DFT results

α-quartz silicon dioxide [P3221, No. 154], interstitial lithium, charge 0, spin 1/2, about C1 symmetry, nucleus: O with 2 Si at 1.60 to 1.76 Å and 1 Li at 1.82 Å, 1.76 Å from the atom with the most spin; HSE06 (remark: this charge is never the stable one; its structure isn't quite that of the measured centre); net p spin on the atom (in its PAW sphere) 0.062 electrons